Simulation summary

Task: estimate the rev-vdW-DF2 result for CH3CHOH on the (111) face of rhodium precovered by N,N′-dimethylacetamidinate at 2.5 per nm² (1.57 nm² cell, Me-amd: N,N'-dimethylacetamidinate) (remark: this method missed its lab check on clean surfaces).
Answer: formation energy w.r.t. CH4(g) + H2O(g) + H2(g) 1.34 eV